Computed values

gaseous RuO3F2⁺, doublet, rearranged, cation of: difluorotrioxoruthenium / ωB97X-D3(BJ) / shortest Ru–O distance: 1.573 angstrom / shortest Ru–F distance: 1.807 angstrom